the RPA on a reaction (on r²SCAN's orbitals, with some energies from r²SCAN) predicts that Hf2Zr2Os2PdPtSb4 [Pmm2] (reaction: uptake_O2) (remark: from its rivals) has a −ΔE$_{RPA}$ for O$_2$ uptake of 9.76 eV per molecule.